DFT results

When the (0001) facet of alpha-quartz GeO₂ (9.4 Å film) is calculated with HSE06@PBE, the calculated band gap is 4.90 eV. In the lab, bulk GeO2 (hexagonal, quartz type, P3121) shows a band gap of 6.6 eV. We ran vdW-DF-C09 on the (0001) facet of Zr₃C₂ (zirconium carbide) (R3̄c) (5.4 Å film) and found that its calculated band gap is 0.00 eV. When Al3GaP2As2 (R3m) is calculated with GW (G₀W₀@PBE), the calculated band gap is 1.96 eV. When a sheet of MoReS4 is calculated with HSEsol, the calculated band gap is 0.00 eV. We ran SCAN on SiSn (Imm2) (remark: doubtful: the gap is so narrow that the bands may be crossed or inverted) and found that its calculated band gap is 0.09 eV. When the (010) surface of Ga2AlAs3 (Imm2) (18.3 Å film) is calculated with HSE06@PBE, the calculated band gap is 1.58 eV. When TaCo₃ intermetallic (R3̄m) is calculated with DFT (PBEsol), the calculated band gap is 0.00 eV. We ran HSE06@PBE on the (100) facet of Cd₃SSe₂ (Imm2) (8.6 Å film) and found that its calculated band gap is 2.26 eV.